Calculated properties

When gaseous SnFBr3⁺ (doublet, cation of: tribromofluorotin) is calculated with ωB97X-D3(BJ), the minimum stockholder (Hirshfeld) spin population at an individual Br atom is -0.01 and the maximum Hirshfeld net spin (α − β) at any one bromine centre is 0.50.